DFT results

Compound & Space group & Functional & Density of states within about 0.4 eV of the Fermi level [states/eV per atom] \\
\hline
TaVN2 & P3m1 & LDA (VWN) & 0.572 \\